Computed values

monolayer of NbOI2-type NbOClBr (Cl and Br on alternate bridges, with the metals paired across Cl), in a form with the cell's two metals shifted opposite ways, on the polar form's lattice by r2SCAN+rVV10 (remark: not checked against measurements) -> energy referenced to the polar configuration 8.46 meV per 8-atom cell